First-principles data

Y2PdCu3Al4 (space group P-4m2)
functional: r2SCAN
⟨V_Bader⟩(Y): 16.0 Å^3
⟨V_Bader⟩(Pd): 26.3 Å^3
⟨V_Bader⟩(Cu): 23.9 Å^3
⟨V_Bader⟩(Al): 10.9 Å^3

Li4PtGeO6 (space group C2)
functional: r2SCAN
⟨V_Bader⟩(Li): 2.9 Å^3
⟨V_Bader⟩(Pt): 12.3 Å^3
⟨V_Bader⟩(Ge): 6.1 Å^3
⟨V_Bader⟩(O): 12.6 Å^3